| formula | system | functional | shortest bond from adsorbate O to surface Ag [Å] |
|---|---|---|---|
| ethanoic acid adsorbed on an uncovered silver (111) surface | molecularly adsorbed at 0.87 per nm² | rev-vdW-DF2 | 2.50 |